Simulation summary

## hexagonal GaN, Zn–Be complex (Zn_Ga–Be_i)
hybrid DFT (HSE06) results
binding energy (> 0 is attractive) for Zn_Ga′ + Be_i^{••} → (Zn_Ga–Be_i)^{•}: 1.47 eV

## (01-12)-oriented WTeO6 surface in R-3, outermost layer half a plane of O, subsurface 2 O and WTe
DFT (r2SCAN) results
out-of-plane displacement of outer oxygen atoms (positive away from the slab centre): 0.05 angstrom